DFT results

monoclinic ordered Ge1.5Si1.5N4 in Pm, biaxially strained by -0.75% in the (100) plane / DFT (PBEsol) (remark: doubtful) / hole mass (harmonic mean over directions): 1.316 m_e
tetragonal CoZnTe2 in P-4m2 / DFT (r2SCAN) / largest spin moment on one atom: 2.073 μB
trigonal GeZn3O4 in P3m1 / DFT (PBE) / density: 5.151 g/cm³ / mean distance to the nearest neighbour: 2.019 Å / lattice constant a: 3.311 Å / lattice constant c: 11.30 Å / mean distance from the Ge site to its 4 nearest neighbours: 2.235 Å
trigonal ordered W0.5Mo0.5N in P-3m1, under 8 GPa pressure / DFT (PBE) / density of states within about 0.2 eV of the Fermi level: 0.437 states/eV per atom / mean Fermi velocity: 7.428 10⁵ m/s
tetragonal ordered InAs0.5Sb0.5 in P-4m2, biaxially strained by -2.25% in the (100) plane / PET-OMAD-S+D3(BJ) (machine-learned potential) / energy relative to the unstrained cell: 8.923 meV/atom / mean in-plane stress, positive in tension: -2.074 GPa
monoclinic ordered Sn0.5Ge0.5Se in P21/m / rev-vdW-DF2 / theoretical band gap: 0.53 eV
MgCdGa4O8 in F-43m, -1% uniaxial strain along [110] / MACE-MPA-0 (machine-learned potential) / volume: 11.3 Å³/atom
cubic Zn4Se3O in P-43m, cell parameters taken from Zn4S3O / DFT (PBE) / theoretical smallest direct gap: 0.477 eV
tetragonal Sr2TiNbO6 in P4/mmm, biaxially strained by -3% in the (001) plane / vdW-DF-cx / density of states within about 0.2 eV of the Fermi level: 0.192 states/eV per atom
trigonal ordered CdS0.75Se0.25 in P3m1 / DFT (PBEsol) / lowest optical phonon at the zone centre (negative if imaginary): 32.07 cm⁻¹
Ca2AlTaO6 in I4/m / DFT-LDA / mean electron mass: 1.24 m_e
VReS2Se2 in P3m1 / PBE+D3(BJ) / net moment: 0.04 μB/atom
rhombohedral Hf2Zr2CN3 in R3m / r2SCAN+rVV10 / theoretical band gap: 0.00 eV
orthorhombic ordered Ga0.25Al0.75As in Pmm2 / DFT-LDA / density of states within about 0.2 eV of the Fermi level: 0.287 states/eV per atom
orthorhombic Ni5In2As in Pbam / DFT (PBE) / volume: 13.8 Å³/atom
cubic ZnS / PBE0@PBE / theoretical band gap: 4.15 eV; vs lab value: band gap = 3.6 eV (sphalerite, at Γ)